1. OH-covered bixbyite In2O3(111), bridging OH site density 3.4 per nm², reaction OH* + NH3 → NH2* + H2O (surface group's replacement), 1.78 nm² surface cell: r2SCAN+rVV10 (remark: not checked against measurements) reactant adsorption energy (negative if bound) -1.12 eV, energy change on going from the separated reactants to the separated products 0.31 eV, energy of the adsorbed products relative to the separated reactants, before desorption -0.49 eV, desorption energy of the volatile product 0.81 eV
2. clean InSb(110) surface, reaction SiH4(g) → SiH3* + H* (dissociative adsorption; SiH3 goes to the Sb atom and H to the In atom) at two bonded surface atoms (bare In and bare Sb), 1.80 nm² surface cell: RPBE//r2SCAN+rVV10 (remark: not checked against measurements) reactant adsorption energy (negative if bound) 0.11 eV, reaction energy from separated reactants to product 1.25 eV, reaction energy relative to the separated reactants, product at the best site found 0.35 eV
3. hydroxylated α-Al2O3(0001), with 5.1 terminal OH and 5.1 bridging OH per nm², reaction O-H* + SiH3(NiPr2) → O-SiH3* + HNiPr2 (first ligand exchange), 1.37 nm² cell: ωB97M-V//r2SCAN+rVV10 (remark: not checked against measurements) reactant adsorption energy (negative if bound) -0.76 eV, energy change on going from the separated reactants to the separated products -0.86 eV, energy of the adsorbed products relative to the separated reactants, before desorption -1.36 eV, desorption energy of the volatile product 0.50 eV
4. Si(100)-(2×1), with one F on each dimer atom, etch step (*Si)2(*SiF)SiF + CF2(g) → (*Si)(*SiF)SiF-CF2-*Si (CF2 inserting into the Si-Si back bond), 1.18 nm² cell: r2SCAN+rVV10 (remark: not checked against measurements) E_ads of the reactant (negative if bound) -0.33 eV, product energy relative to the separated reactants -1.83 eV
5. diamond(001)-2×1, otherwise covered with H, reaction H2O(g) → OH* + H* (dissociative adsorption) at the two atoms of one dimer (bare C and bare C), 1.01 nm² surface cell: RPBE//r2SCAN+rVV10 (remark: not checked against measurements) reactant adsorption energy (negative if bound) -0.09 eV, reaction energy from separated reactants to product -2.28 eV
6. unpassivated MgO(100) surface, etch step CF3I(g) → CF3 (on 2 Mg and 1 O) + I (on 2 Mg), with the surface's Mg-O parted (CF3I breaking its C-I bond), 1.41 nm² surface cell: rev-vdW-DF2//r2SCAN+rVV10 (remark: not checked against measurements) E_ads of the reactant (negative if bound) -0.33 eV, product energy relative to the separated reactants -1.27 eV
7. (001)-oriented tetragonal SrTiO3 with a clean SrO-terminated surface, etch step CF4(g) → CF3 (on 1 O and 1 Sr) + F (on 4 Sr and 1 Ti), with the surface's Ti-O, Sr-O and Sr-O parted (CF4 breaking its C-F bond), 1.21 nm² surface cell: rev-vdW-DF2//r2SCAN+rVV10 (remark: not checked against measurements) reactant adsorption energy before reaction (negative means binding) -0.21 eV, reaction energy relative to the separated reactants -3.17 eV
8. hydroxylated monoclinic HfO2(-111), with 2.3 terminal OH and 2.3 bridging OH per nm², reaction O-GaEt2* + H2O → O-GaEt(OH)* + C2H6 (co-reactant's ligand exchange; following O-H* + GaEt3 → O-GaEt2* + C2H6; the grafted Ga is bonded to one O and one OH of the surface), 1.31 nm² cell: r2SCAN+rVV10 (remark: not checked against measurements) reactant adsorption energy (negative if bound) -1.44 eV, energy change on going from the separated reactants to the separated products -1.64 eV, energy of the adsorbed products relative to the separated reactants, before desorption -2.02 eV, desorption energy of the volatile product 0.38 eV